{"formula": "Ag2SbInTe4", "sg": "C2", "xc": "DFT-r2SCAN", "remark": "doubtful", "harmonic mean of the directional hole effective masses [m0]": 0.661}